{"compound": "Co3MnHf2", "space_group": "P63/mmc, no. 194", "system": "Sc_Hf, substitution level 1/12", "method": "r2SCAN", "remark": "not the ground state", "density of states within about 0.4 eV of the Fermi level [states/eV per atom]": 0.873, "spin polarisation near the Fermi level [%]": -28.16, "largest spin moment on one atom [μB]": 2.934}
{"compound": "Ruddlesden-Popper Fe2Sr3O6", "method": "PBEsol", "remark": "not the ground state", "density of states within about 0.4 eV of the Fermi level [states/eV per atom]": 0.418, "spin polarisation near the Fermi level [%]": -64.03, "largest spin moment on one atom [μB]": 3.236}